Simulation summary

Crystal & System & Functional & Remark & Initial-state oxygen 1s core-electron binding energy minus its mean value in the film without defects [eV] & O 1s BE shift (initial state only, same atom, defective minus pristine) [eV] \\
\hline
amorphous InGaZnO4 (cooled at 3 K/ps) & O atom (bonded to 2 In, 1 Ga and 1 Zn; to 1 In, 1 Ga and 1 Zn without the defect; 2.65 Å from the defect) at an O vacancy holding one H (charge -1; as H on metal; the missing O was bonded to 1 In, 1 Ga and 2 Zn; nearest metals Ga at 1.2 Å, Ga at 1.7 Å, Ga at 2.8 Å, Zn at 3.0 Å and In at 3.3 Å) & r2SCAN & not checked against measurements; a learned potential made the glass; it may ionize in a larger cell; metals trap two of the electrons, and in HSE06 such forms are almost never as stable as charge +1; without the cell's charged background, about 0.2 eV higher per unit of positive charge; with the core hole its sign may differ & 0.57 & 0.24 \\